{"formula": "Cs₃Nb₂O₉Ta", "sg": "Cm, monoclinic", "case": "in the Rb₃TaNb₂O₉ lattice", "xc": "GGA-PBEsol", "remark": "doubtful", "hole mass (harmonic mean over directions) [m_e]": 1.287}
{"formula": "ordered Ta₀.₅Nb₀.₅C", "sg": "P6̄m2, hexagonal", "case": "+2.4% isotropic strain within the (112̄0) plane", "xc": "GGA-PBE", "density of states within about 0.2 eV of the Fermi level [states/eV per atom]": 0.875, "mean Fermi velocity [10⁵ m/s]": 3.234, "energy relative to the unstrained cell [meV/atom]": 25.41, "mean in-plane stress, positive in tension [GPa]": 14.04}